Calculated properties

crystal & symmetry & system & method & remark & result \\
\hline
gas-phase reaction HfCpF3 → HfCpF2 + F & - & - & r2SCAN-D4//PBE0-D3(BJ) & not checked against measurements & bond dissociation energy at 298 K (as an enthalpy) 647.6 kJ mol⁻¹ \\
rhombohedral indium gallium zinc oxide & R3m, rhombohedral & substitutional Sc impurity at the Zn site, ordered model, charge +1, no free-carrier scattering, 1e20 defects/cm³ & PBEsol (partly with r2SCAN force constants) + T-matrix and Boltzmann transport & the same calculation in r2SCAN missed its lab check on dopants that give free carriers; the defect's scattering is probably a little low; the real, disordered material conducts heat much less well & mean phonon scattering rate at 0.5 THz due solely to defect-induced IFC changes 0.0029 ns⁻¹; mean phonon scattering rate at 1 THz due solely to defect-induced IFC changes 0.039 ns⁻¹; mean phonon scattering rate at 1.5 THz due solely to defect-induced IFC changes 0.23 ns⁻¹; mean phonon scattering rate at 2 THz due solely to defect-induced IFC changes 0.97 ns⁻¹; mean phonon scattering rate at 3 THz due solely to defect-induced IFC changes 13 ns⁻¹; mean phonon scattering rate at 4 THz due solely to defect-induced IFC changes 12 ns⁻¹ \\